1. NaMgBiO4 (I-4), at 20 GPa: M08-HX calculated energy band gap 5.0 eV